DFT results

Calculations on the (11-20) Th2N2S surface in #164 (film thickness 4.0 Å) with r²SCAN yield a surface energy of 1.2 J/m^2.

With evGW@r2SCAN, we obtain for TeSeO4 in #26 a calculated E_g of 5.5 eV.

Calculations on a neutral Ta interstitial in Ta2W2Mo3P7 in P3m1 (56-atom cell) with GAM yield an average DOS within approximately ±0.4 eV of the Fermi level of 0.418 states/eV per atom.

With HSE06, we obtain for the (110) surface of Zr2TiNbN4 in P4mm (6.7 Å film) (remark: doubtful) an average DOS within approximately ±0.2 eV of the Fermi level of 0.311 states/eV per atom.